Calculations on Ga on N's site in wurtzite GaN (P63mc) (charge +1, spin 3/2, about C3v symmetry, nucleus: Ga with 4 N at 1.92 to 1.95 Å, 4.99 Å from the atom with the most spin, mean of 6 alike) with PBEsol on HSE06 geometries (remark: the isotropic part lacks core polarization) yield a ⁶⁹Ga isotropic hyperfine coupling of 14.4 MHz and an anisotropic part (A∥ − a_iso)/2 of the ⁶⁹Ga hyperfine interaction of 1.37 MHz.